Simulation summary

At the rev-vdW-DF2 level, the reaction Nb(CH3NCH2)(N(CH3)2)4* → Nb(N(CH3)2)4* + CH3NCH2* on Si-terminated NbSi2(10-12) (remark: this method puts whole depositions too far uphill) shows an energy of reaction with all species adsorbed separately of -1.29 eV.

According to PBE0-D3(BJ)//ωB97X-D3(BJ), the gas-phase dissociative electron attachment e⁻ + MoCp2Br → MoCpBr + Cp⁻ (remark: not checked against measurements) has a thermodynamic energy threshold E_thr at 0 K of 1.84 eV.

According to ωB97M-V//ωB97X-D3(BJ), the gas-phase dissociative electron attachment e⁻ + SnMe3(dmp) → SnMe3⁻ + dmp (dmp: 3-dimethylaminopropyl) (remark: not checked against measurements) has a thermodynamic energy threshold E_thr at 0 K of 1.39 eV.

According to r²SCAN+rVV10, a C atom (bonded to H, O and 2 C) of intact adsorbed AlMe2(OiPr) on amorphous SiO2 surface at a coverage of 4.1 OH per nm² (areal coverage of 0.69 per square nanometer) (remark: one small patch, and a learned potential made the glass; the surface is metastable, as it has a lower form; at best metastable, as a reacted form is lower) has a d(C–H) of 1.10 angstrom, a d(C–O) of 1.48 angstrom, a length of the C–C bond of 1.51 angstrom and a height h above the top non-H atom of the adsorbate-free slab of 1.2 angstrom.